Computed values

GFN1-xTB (tight binding) gives ordered Ge₀.₆₂₅Si₀.₃₇₅ (P3m1) ([0001] axis strained uniaxially by -2.4%) (remark: without LO-TO splitting) a maximum zone-center phonon frequency (no LO-TO splitting) of 433 1/cm. PET-OMAD-S (machine-learned potential) gives TaNb2P3 (I4/mmm) a mean atomic volume of 16.0 A^3/atom. vdW-DF-cx gives AgNiAsCl (R3m) (under biaxial strain of -0.75% in the (0001) plane) a N(E) within ~0.2 eV of E_F of 0.663 states/eV per atom, a ⟨v_F⟩ of 2.860 10⁵ m/s, an E_strained − E_unstrained of 0.416 meV per atom and a mean in-plane normal stress in the tension-positive convention of -0.760 GPa. r²SCAN+D3(BJ) predicts that Hf₂S₂SeTe (P3m1) has a mean atomic volume of 24.8 A^3/atom.